First-principles data

Si(100)-(2×1) with the dangling bond of every dimer atom saturated by one H, N atom (in C9H24HfN3; bonded to 2 C and Hf; one of 3 alike) of the adsorbed product of the step Si-H* + Hf(NEtMe)4 → Si-Hf(NEtMe)3* + HNEtMe, coverage 0.85 per nm²
functional: r2SCAN+rVV10
remark: the product may have lower forms
d(N–C): 1.45 Å
d(N–Hf): 2.00 Å
vertical distance above the highest heavy atom of the adsorbate-free surface: 3.3 Å

gas-phase reaction BMe2(O2CH) → BMe2 + O2CH
functional: ωB97M(2)//PBE0-D3(BJ)
remark: not checked against measurements
bond strength as the dissociation enthalpy at T = 298 K: 559.9 kJ mol⁻¹

isolated neutral Be–Bi atom pair, lowest electronic state found, the interaction energy over the bare nuclei's repulsion
functional: scalar-relativistic r2SCAN
remark: not checked against measurements; lacks spin-orbit coupling, which matters here
Coulomb screening function at an internuclear distance of 1.4 Å: 0.00332
Coulomb screening function at an internuclear distance of 1.5 Å: 0.00230
Coulomb screening function at an internuclear distance of 1.6 Å: 0.00150
Coulomb screening function at an internuclear distance of 1.8 Å: 0.000427
Coulomb screening function at an internuclear distance of 2 Å: -0.000127
Coulomb screening function at an internuclear distance of 2.2 Å: -0.000393

indium gallium zinc oxide in P2/m, complex formed by antisite zinc on the gallium sublattice and antisite zinc on the gallium sublattice, Ga and Zn ordered in rows, charge -1, spin 1/2, about Cs symmetry, nucleus: Zn with 4 O at 1.94 to 2.00 Å, 2.46 Å from the atom with the most spin
functional: PBEsol on HSE06 geometries
CQ(⁶⁷Zn): 14.0 MHz
spin density integrated over the atom's Voronoi cell: 0.046 electrons

low-quartz SiO2 (0001) surface covered with geminal silanols at 9.7 OH groups per nm², etch step (*O)2Si(OH)2 + H2O(g) → (*O)Si(OH)3 + *OH (H2O breaking the Si-O back bond, with a neighbouring group of the surface as the proton's relay), 1.44 nm² cell
functional: r2SCAN+rVV10
HOMO level of the slab before the etch step (E_vac = 0): -8.38 eV
slab conduction band minimum (CBM) including surface states, relative to vacuum, before reaction: -1.92 eV
difference in outward supercell dipole between the transition state and the starting surface (TS minus surface): 0.00 e Å

gallia in C2/m, β-gallia-type structure, axes b < c < a, β = 104°, in shear on (100) along [011], other stresses relaxed
functional: r2SCAN meta-GGA
ΔV/V0 at shear strain γ = 1.4%: 0.0 %
ΔV/V0 at shear strain γ = 3.5%: -0.1 %
ΔV/V0 at shear strain γ = 7%: -0.2 %
ΔV/V0 at shear strain γ = 10.5%: -0.3 %
ΔV/V0 at shear strain γ = 14%: -0.4 %
ΔV/V0 at shear strain γ = 17.5%: -0.4 %

Be-Sn co-doped wurtzite GaN with 12.5% Be and 12.5% Sn on the cation sites, stress-free, one quasi-random Ga36Be6Sn6N48 cell, single domain
functional: HSE06 hybrid DFT
remark: not checked against measurements
piezoelectric stress constant e33: 0.85 C/m²
piezoelectric stress constant e31: -0.42 C/m²
piezoelectric stress constant e15: -0.26 C/m²
e31,f: -0.65 C/m²

alpha-aluminium oxide, chlorine interstitial defect, with the pure elements as reservoirs
functional: rev-vdW-DF2 with HSE06 band edges
remark: a lower state may be missing; the guest may have taken a host atom's site; not checked against measurements
defect formation energy at mid-gap: 9.33 eV
lowest-formation-energy charge state at midgap: -1 e

gaseous B(OH)2, name: dihydroxoboron
functional: CCSD(T)//ωB97X-D3(BJ)
remark: not checked against measurements
vertical IE: 8.46 eV
AIE: 6.81 eV
vertical electron affinity (VEA): 0.36 eV
adiabatic electron affinity (EA_a): 0.56 eV
anion vertical detachment energy: 0.85 eV

amorphous ZrO2 on amorphous Al2O3, O atom (bonded to 3 Al at 1.77 to 1.80 Å; 4.7 Å from the defect's centre; 3.4 Å into the amorphous Al2O3 from the interface) at an O vacancy (charge 0; 5.2 Å into the amorphous Al2O3 from the interface) in a stack
functional: r2SCAN ΔSCF on HSE06 geometries
remark: atoms' shifts narrowly missed their lab check; one small model of the interface; includes this model's interface dipole
O 1s CLS vs. mean BE inside defect-free a-ZrO2: 0.80 eV

W-decorated Σ11 (113)[1-10] STGB of FCC Ir, substituting for Ir, 1.17 solute atoms per nm²
functional: PBEsol + Landauer transport
remark: the same calculation in r2SCAN missed its lab check on pure metals' clean boundaries; may not be converged
additional specific resistance due to the solute: 0.063 fΩ m²
area-normalized resistance: 0.342 fΩ m²
average probability of electron reflection: 41.2 %
Landauer–Büttiker conductance per unit area: 1.206 ×10¹⁵ S/m²

TaH2Cp adsorbed on Si-terminated TaSi2(10-12)
functional: rev-vdW-DF2
remark: the surface itself rearranges
shortest interfacial Ta–Si bond, adsorbate Ta to surface Si: 2.52 Å
minimum Ta-Ta bond length between adsorbate and surface: 2.93 Å
shortest interfacial H–Ta bond, adsorbate H to surface Ta: 1.88 Å
max. Ta-C bond length (adsorbate): 2.41 Å
length of the longest C-C bond within the adsorbed species: 1.43 Å
max. Ta-H bond length (adsorbate): 2.04 Å

4H-carborundum, titanium dopant on a silicon site, on the quasi-cubic site of Si, net spin 0 μB at charge 0 and 1 μB at charge -1
functional: r2SCAN + one-dimensional multiphonon theory with HSE06 coupling
remark: one charge would lose its carrier to a band; such values missed their lab check badly, and real capture can be far faster
σn (direct multiphonon, 300 K, q = 0): 7.7e-20 cm²

the gas-phase reaction IrCp(chd) + NH3 → Ir(NH2)(chd) + CpH, chd: 1,3-cyclohexadiene
functional: transition-state theory on CCSD(T)//PBE0-D3(BJ)
remark: not checked against measurements; the saddle lies below the separated products; the barrier from the reactants' complex may be much higher
log10(k′/s⁻¹), with k′ the pseudo-first-order rate constant at 100 Pa co-reactant and 200 °C: -16.2
log10(k′/s⁻¹), with k′ the pseudo-first-order rate constant at 100 Pa co-reactant and 300 °C: -13.0
log10(k′/s⁻¹), with k′ the pseudo-first-order rate constant at 100 Pa co-reactant and 400 °C: -10.7

gas-phase reaction Al(EtCp)I2 → Al(cyclo[C(CH2)CHCHCHCH])I2 + CH3
functional: a collision-limit estimate on r2SCAN-D4//PBE0-D3(BJ) with Lindemann falloff
remark: not checked against measurements
log10 of an upper bound on the rate constant in s⁻¹ at 300 °C, in 100 Pa of N2: -7.6

decomposition of the RhCl adsorbate to Rh and Cl adatoms on rhodium (111)
functional: r2SCAN+rVV10//rev-vdW-DF2
remark: this method puts whole depositions too far uphill; the slab's lower magnetic state isn't used
reaction energy with each species adsorbed separately: -0.03 eV

the aqueous equilibrium [Au(OH)(H2O)3]²⁺ ⇌ [Au(OH)2(H2O)2]⁺ + H⁺
functional: r2SCAN-D4/SMD//B3LYP-D4 with no outer waters and a literature proton hydration energy
remark: the same calculation in ωB97M-V/SMD missed its lab check; the method's mean absolute error on like measurements is 4.0 log units
pK_a at 25 °C: -11.6

acetone adsorbed on bare NiAl(110), coverage 1.08 per nm², intact
functional: r2SCAN+rVV10
remark: this method missed its lab check
adsorption energy (negative if bound): -0.91 eV

Ru in P63/mmc, Al-C pair (Al on Ru's site and interstitial C), 96-site supercell, 3.33 Å apart, sharing 3 host neighbours, C beside 6 Ru
functional: RPBE on rescaled r2SCAN geometries
remark: not checked against measurements; the interaction reaches far, so further shells and periodic images may matter
binding energy Eb (positive values indicate an attractive interaction): 0.156 eV

gas-phase reaction Pb(NH2)4 → Pb(NH2)3 + NH2
functional: CCSD(T)//PBE0-D3(BJ)
remark: not checked against measurements
bond strength as the dissociation enthalpy at T = 298 K: 204.1 kJ mol⁻¹

O vacancy filled by one H in amorphous In-Ga-Zn oxide, In:Ga:Zn atomic ratio 5:1:6, charge -1, with H bonded to In at 1.80 Å, In at 2.05 Å, and 2.25 Å from the nearest O
functional: r2SCAN meta-GGA
remark: a learned potential made the glass; this method's wavenumbers just missed their lab check
highest harmonic wavenumber of H: 1601 cm^-1
net atomic charge of H from Bader analysis: -0.46 e

gaseous isopropoxodimethylaluminium (AlMe2(OiPr)), O atom (bonded to C and Al), isolated molecule
functional: r2SCAN+rVV10
d(O–C): 1.42 Å
d(O–Al): 1.70 Å

reaction AlH3(N(CH3)3)* → AlH3* + N(CH3)3* on Al-terminated θ-CuAl2(001) precovered with 2.2 acac per nm², 1.83 nm² cell, acac: acetylacetonate
functional: r2SCAN+rVV10//rev-vdW-DF2
remark: the same calculation in rev-vdW-DF2 missed its lab check on clean surfaces' barriers; the surface itself rearranges; the layer rearranges into a higher form than its reference, and a lower one may exist; the layer has a lower arrangement that the search missed; only an estimate, as no saddle converged
intrinsic activation energy of the surface step, from the adsorbed reactant: 1.22 eV

reaction NiCp(NO)* + O* → Ni(cyclo[CCHCHCHCH])(NO)* + OH* on Ni(111)
functional: harmonic transition-state theory on rev-vdW-DF2
remark: this method missed its lab check on barriers
log10 of the forward rate constant in s⁻¹ at 200 °C, per site at unit coverages: 1.5
log10 of the forward rate constant in s⁻¹ at 300 °C, per site at unit coverages: 3.4
log10 of the forward rate constant in s⁻¹ at 400 °C, per site at unit coverages: 4.8

SnS-structured SnS in the monolayer limit, at +1% biaxial strain, relaxed from a polar start
functional: DFT (PBEsol)
remark: not checked against measurements
VBM relative to the vacuum level above: -4.541 eV
CBM energy referenced to the top-surface vacuum level: -3.259 eV

amorphous Ga-Zn mixed oxide with a molar Ga-to-Zn ratio of 1:5, O atom (bonded to 4 Zn; 2.86 Å from the defect) at an O vacancy holding one H (charge +1; as H on metal; the missing O was bonded to 4 Zn; nearest metals Zn at 1.7 Å, Zn at 2.1 Å, Zn at 2.7 Å, Zn at 2.7 Å and Ga at 3.2 Å)
functional: HSE06 on r2SCAN geometries
remark: such values missed their lab check; a learned potential made the glass
oxygen-17 quadrupolar coupling C_Q: -2.53 MHz

(0001) surface of β-Si3N4 with NH2 and NH coverages of 6.0 and 6.0 nm⁻², Cl atom (in ClH7HfN3Si; bonded to Si; accepting an H bond from N) of the adsorbed product of the step Hf-N-H* + SiH2Cl2 → Hf-N-SiH2Cl* + HCl (earlier: HfCl4 binds at N-H and loses Cl as HCl, then NH3 replaces the grafted group's Cl with NH2, releasing HCl (three times)), coverage 0.67 per nm²
functional: r2SCAN ΔSCF on r2SCAN+rVV10 geometries
remark: its lab check passed, but had no case like this; the product may have lower forms
Cl 2p3/2 core ionization energy (relative to the vacuum level of the surface with no adsorbate, calibrated using one experimental peak): 200.96 eV

amorphous In-Ga-Zn-O (In:Ga:Zn = 1:1:2), O atom (bonded to 1 In, 1 Ga and 1 Zn; 2.66 Å from the defect) at an O vacancy (charge 0; the missing O was bonded to 2 Ga and 1 Zn; nearest metals Ga at 1.5 Å, Ga at 1.8 Å, Ga at 3.2 Å, Zn at 3.3 Å and Zn at 3.4 Å)
functional: HSE06 on r2SCAN geometries
remark: such values missed their lab check; a learned potential made the glass; includes a lasting rearrangement of the glass
oxygen-17 quadrupolar coupling C_Q: -5.18 MHz

CH3F adsorbed on the bare (110) facet of Mo, coverage 0.89 per nm², intact
functional: r2SCAN+rVV10
adsorbate net charge from Bader analysis: -0.05 e
work function shift upon adsorption: -0.67 eV

Sb-doped SiGe (F-43m, 8.7×10²⁰ cm⁻³, 3.7% of Si sites substituted), ordered alloy, periodic array of neutral dopants, at the undoped r2SCAN lattice, no spin-orbit coupling
functional: r2SCAN meta-GGA
remark: the same calculation in HSE06 missed its lab check
calculated energy gap change due to doping, between the band edges of host character: -0.015 eV

wurtzite Al0.67Sc0.33N with Ga on 16.7% of the cation sites, (0001) film at +1% biaxial strain, one quasi-random Al24Sc16Ga8N48 cell
functional: r2SCAN+rVV10
remark: this method missed its lab check
optical dielectric constant normal to the c-axis: 5.18
high-frequency relative permittivity ε∞ along c: 5.43

Lu-doped polar orthorhombic Hf0.5Zr0.5O2 (Pca2₁) with Lu on 6.25% of cation sites and charge-compensating vacancies on 1.56% of O sites, stress-free, one quasi-random Hf15Zr15Lu2O63 cell, single domain, axis 1 the long one and 3 along the polarization as counted from fluorite
functional: DFT-LDA
remark: not checked against measurements
d33 piezoelectric coefficient: -2.8 pm/V
d31 piezoelectric coefficient: -0.3 pm/V
d32 piezoelectric coefficient: -2.5 pm/V
d15 piezoelectric coefficient: -1.2 pm/V
d24 piezoelectric coefficient: 8.5 pm/V
piezoelectric strain coefficient d33,f of a laterally clamped film, along c: -3.76 pm/V